Calculated properties

reconstructed, initially clean β-Ga<sub>2</sub>O<sub>3</sub>(010) slab with 2 Cl substituted for each of 0.7 O atoms per nm², reaction O(surface) + 2 HCl(g) → 2 Cl(surface) + H2O(g), 1.37 nm² cell | HSE06//r²SCAN+rVV10 (remark: not checked against measurements; a rebuilt layer, which a real surface needn't reach) | mean reaction energy (from zero up to this coverage) -2.78 eV